Calculated properties

tetragonal Ti2N (dititanium nitride) (P42/mnm, No. 136), Cl_i, most stable site, Cl takes a site of N and pushes that atom out, Cl next to 6 Ti, host N displaced off the lattice sites / r²SCAN / minimum Cl-Ti distance 2.22 Å / off-centre distance of chlorine from the closest ideal nitrogen site (vacated) 0.03 Å
an extra Mg atom in borosilicate glass with four B to 15 Si, charge 0, mean over cells' lowest sites / HSE06 on r2SCAN geometries (remark: not checked against measurements; the glass is a bond-switching model) / dissolution energy with respect to a free Mg atom -0.48 eV
IrCl(CO)3* → IrCl(CO)2* + CO* on Ir(111) precovered with 11.6 Al atoms/nm², 1.03 nm² cell / harmonic transition-state theory on RPBE//rev-vdW-DF2 (remark: the search may have missed a lower arrangement of the layer; the path may rise further; only an estimate, as no saddle converged; may be too fast, as any rise to the separated fragments isn't counted; further bonds break past the saddle) / log10 of the reactive sticking coefficient at 300 °C -10.8
bulk InP (F-43m) in which 3.12% of the indium sites are occupied by boron (impurity density 6.1×10²⁰ cm⁻³), periodic array of neutral dopants, at the undoped r2SCAN+rVV10 lattice, no spin-orbit coupling / r²SCAN (remark: not checked against measurements) / free carriers per dopant in the host bands 0.00
bare AlN(10-10) surface, C atom (in C2H6N; bonded to 3 H and N; C-N 1.45 Å) of reacted HfCp(NMe2)3 (split into C9H17HfN2 (on Al and N) and C2H6N (on Al)), coverage 0.59 per nm² / HSE06 ΔSCF on r2SCAN+rVV10 geometries (remark: its lab check passed, but had no case like this; other products may be lower) / BE(C 1s) relative to E_vac of the surface prior to adsorption (single-line experimental calibration) 289.92 eV
baddeleyite-type hafnium(IV) oxide, Sc_Hf–Cu_i pair, net spin 1 μB at charge -1 and 0 μB at charge -2 / HSE06 (remark: one charge is never the lowest (negative U); such energies were too low in their lab check) / vertical optical ionization energy, electron to the conduction band, initial charge state -2 1.81 eV
4H-carborundum, Si_C–F_i pair, on the quasi-cubic site of C, net spin 1 μB at charge +2 and 0 μB at charge +1, in a metastable form at charge +1 / HSE06 (remark: one charge is never the lowest (negative U); the carrier changes its orbital on the way; such barriers missed their lab check, and real ones can be far lower) / Marcus-theory energy barrier to electron capture, initial charge +2 1.75 eV / Marcus barrier for hole capture in charge state +1 0.05 eV
P diffusion along the Σ13 (31-40)[0001] symmetric tilt grain boundary in hcp Ru / RPBE (remark: the same calculation in r2SCAN missed its lab check) / ΔE_seg (reference: most stable solute site in bulk Ru, negative = segregation favored) -2.09 eV
SiCl2/Si-terminated Mo3Si(110) with an F precoverage of 14.8 nm⁻², 1.35 nm² cell / rev-vdW-DF2 (remark: the surface itself rearranges; the layer rearranges into a lower form than its reference; the layer has a lower arrangement that the search missed; may include a further rebuilding of the surface) / nearest surface Mo distance from adsorbate Si 2.45 Å / shortest bond from adsorbate Si to surface Si 2.92 Å / internal Cl-Si bond length of the adsorbate 2.05 Å
reaction AlI3* → AlI2* + I* on Al-terminated Al3Ti(110) precovered with 6.4 I per nm², 1.4 nm² cell / harmonic transition-state theory on optB88-vdW//rev-vdW-DF2 (remark: the same calculation in rev-vdW-DF2 missed its lab check on clean surfaces' barriers; the layer has a lower arrangement that the search missed; the surface itself rearranges; the layer rearranges into a higher form than its reference, and a lower one may exist; only an estimate, as no saddle converged; may be too fast, as any rise to the separated fragments isn't counted) / log10 of the unblocked reaction probability per gas-surface encounter at 300 °C (no blocking by the layer) -18.1
a-InGaZnO (In:Ga:Zn = 3:1:2), O atom (neighbours Ga at 1.95 Å (which has 4 O), In at 2.15 Å (5 O), In at 2.17 Å (6 O), Zn at 2.28 Å (4 O); 2.02 Å from the defect) at an O vacancy holding one H (charge -1; as H on metal; the missing O was bonded to 1 In and 2 Zn; nearest metals Zn at 1.8 Å, Zn at 2.0 Å, In at 2.1 Å, In at 3.3 Å and Ga at 3.4 Å) / HSE06 ΔSCF on r2SCAN geometries (remark: not checked against measurements; a learned potential made the glass; it may ionize in a larger cell; metals trap two of the electrons, and in HSE06 such forms are almost never as stable as charge +1; without the cell's charged background, about 0.2 eV higher per unit of positive charge) / ΔBE(O 1s) relative to the O mean in the defect-free film -0.41 eV
CH3O adsorbed on Al/Cu-terminated η2-CuAl(001) (axes b < c < a) / RPBE//rev-vdW-DF2 (remark: the same calculation in rev-vdW-DF2 missed its lab check) / formation energy taking CH4(g), H2O(g) and H2(g) as reference states 0.24 eV
a-InGaZnO (In:Ga:Zn = 2:1:3), 17 O atoms (those within 4 Å of the defect) at an O vacancy holding one H (charge -1; as H on metal; the missing O was bonded to 1 In and 3 Zn; nearest metals In at 1.6 Å, Zn at 2.0 Å, Zn at 2.0 Å, Zn at 2.2 Å and Zn at 3.1 Å) / r²SCAN (remark: not checked against measurements; a learned potential made the glass; it may ionize in a larger cell; metals trap two of the electrons, and in HSE06 such forms are almost never as stable as charge +1; without the cell's charged background, about 0.2 eV higher per unit of positive charge) / mean initial-state ΔEB(O 1s) relative to the same atoms with no defect -0.06 eV
amorphous In-Zn oxide (In:Zn = 1:1), Zn atom (bonded to 3 O and 1 H; to 4 O without the defect; 1.71 Å from the defect) at an O vacancy holding one H (charge +1; as H on metal; the missing O was bonded to 1 In and 2 Zn; nearest metals Zn at 1.8 Å, Zn at 1.9 Å, In at 2.4 Å, In at 3.4 Å and Zn at 3.5 Å) / r²SCAN (remark: not checked against measurements; a learned potential made the glass; without the cell's charged background, about 0.2 eV higher per unit of positive charge; with the core hole its sign may differ) / Zn 1s XPS binding energy shift (initial-state approximation) referenced to the mean of all Zn sites in the defect-free film 0.55 eV / initial-state chemical shift of the Zn 1s XPS binding energy from the same atom's defect-free value 0.83 eV
cubic Ge (germanium) (Fd-3m, No. 227), Na on an interstitial site at the Shockley partial with a 30° angle between Burgers vector and dislocation line, Burgers vector 1/6⟨112⟩, line along ⟨110⟩, glide plane (111), core structure: glide set, with its core atoms paired along the line, one defect per 16.1 Å of line / dielectric-dependent r2SCAN hybrid on r2SCAN geometries (remark: the same calculation in r2SCAN missed its lab check in Si; an electronic state is unsure) / defect–dislocation binding energy for q = +1, positive for attraction 1.33 eV
the reaction WCl5(g) → W(s) + 5/2 Cl2(g) / CCSD(T) with measured sublimation enthalpies / heat of reaction at 298 K (ΔH) 4.79 eV
outward diffusion of B at the Al-terminated γ-TiAl(110) surface, indices of the four-atom cell, 1.5 B atoms/nm², from its most stable site 2.15 to 5 Å deep to that up to 2.15 Å deep / RPBE + harmonic transition-state theory on rescaled rev-vdW-DF2 geometries and vibrations (remark: not checked against measurements; a whole plane shifted sideways, so it may depend on the slab's size) / rate constant at 200 °C expressed as log₁₀(k/s⁻¹) -7.6 / rate constant at 300 °C expressed as log₁₀(k/s⁻¹) -4.0 / rate constant at 400 °C expressed as log₁₀(k/s⁻¹) -1.4
•N≡Ga2Al dangling bond with an added F, near the interface of Si3N4 on polar-face Al0.25Ga0.75N, 1.0 Å into the Al0.25Ga0.75N from interface 2, the N face, (000-1), of Al0.25Ga0.75N against Si3N4 / HSE06 (remark: one site in one model; the defect moves or rebonds away from this site; the site was built around H, so may be tight; a lower structure may be missing; the passivant doesn't stay bonded at the defect; a nearby site is lower; a lower state of another sort isn't counted; its depth differs with its charge; not checked against measurements) / fluorine binding energy referenced to the free atom (Fermi energy at the Al0.25Ga0.75N valence-band maximum, positive if favourable) 1.34 eV
Si(100)-(2×1):H with one H per dimer atom, etch step (*Si)2(*SiH)SiH + CF3(g) → (*Si)2(*SiH)Si• + CHF3(g) (CF3• taking H), 1.18 nm² cell / HSE06-D3(BJ)//r2SCAN+rVV10 (remark: its k-points omit Γ, so the gap may be too wide) / lowest unoccupied eigenvalue of the reacted slab, referenced to the vacuum level, with no gas-phase products present -3.82 eV
As2Se3 (amorphous), reaction Se-Se + H2O → Se-OH + H-Se of one molecule with one Se-Se bond, at one 2.31 Å bond picked as typical, with the attacked Se bonded to 1 Se and 1 As, and the leaving Se to 1 Se and 1 As at an angle of 103° to the bond / rev-vdW-DF2 on r2SCAN+rVV10 geometries (remark: barely checked against measurements; a learned potential made the glass; other bonds change too; probably about 0.2 eV too low, to judge by coupled cluster on molecules) / energy of the transition state with respect to the separated reactants (free molecule and glass) 1.23 eV / activation barrier ΔE‡ referenced to the molecule's most stable precursor state at the bond 1.72 eV
[VCl2(OH)2(H2O)2]- in aqueous media, octahedral, triplet / B3LYP-D4/C-PCM with no outer waters / highest ν_harm 3818 cm^-1
monoclinic (P21/c) HfO2 with Al on 12.5% of the cation sites and W on 6.25% of the cation sites, stress-free, one quasi-random Hf26Al4W2O64 cell / r2SCAN+rVV10 / mean Bader net atomic charge on aluminum 2.59 e / mean Bader net atomic charge on hafnium 2.72 e / mean Bader net atomic charge on tungsten 3.12 e / mean Bader net atomic charge on oxygen -1.37 e
bare MgO(100) surface, surface Mg atom (bonded to 5 O, and to N of the adsorbate; 0.1 Å above the adsorbate-free surface's top heavy atom; one of 2 alike) beside intact adsorbed SiH2(NEt2)2, coverage 0.57 per nm² / r2SCAN ΔSCF on r2SCAN+rVV10 geometries (remark: its lab check passed, but had no case like this) / Mg 2p3/2 chemical shift referenced to the substrate's own Mg 2p3/2 line 0.58 eV / initial-state term of ΔEB(Mg 2p3/2) relative to the substrate line 0.51 eV / screening component of the substrate-referenced magnesium 2p3/2 binding-energy shift 0.07 eV
RuCp2 adsorbed on amorphous Ta2O5 with 4.7 OH per nm², coverage 0.79 per nm², intact / r2SCAN+rVV10 (remark: one small patch, and a learned potential made the glass; the surface is metastable, as it has a lower form) / adsorbate net charge from Bader analysis 0.07 e / shift in the local vacuum level above the surface upon adsorption -0.21 eV